Simulation summary

At the G0W0 from PBEsol level, AlB2 (P6/mmm, no. 191) (start: PBEsol) shows a G0W0/PBEsol hot-electron lifetime at 2 eV of 18.2 fs, an electron IMFP at 2 eV from PBEsol-based G0W0 of 23.0 nm, a quasihole lifetime at 2 eV from one-shot GW on top of PBEsol of 22.9 fs, a hole IMFP at 2 eV from PBEsol-based G0W0 of 25.1 nm and an electron IMFP at 5 eV from PBEsol-based G0W0 of 4.1 nm.

At the r2SCAN level, BaAg6Mg2Ge4O12 (C2/m, no. 12) shows a spectral width of the transparent region above the lowest plasmon frequency of 1.56 eV, a width of the photon-energy range with indefinite permittivity of 1.71 eV, a chroma C* of 44, a CIELAB lightness of 44, an a* value of 43 and a colour coordinate b* of 9.